Simulation summary

rev-vdW-DF2 predicts that SiH3(NiPr2) on Ru(0001) bearing a (2×2) quarter layer of O at hcp sites (coverage 0.99 per nm², intact) (remark: at best metastable, as a reacted form is lower in r2SCAN+rVV10) has a shortest H(adsorbate)-Ru(surface) bond length of 1.75 Å.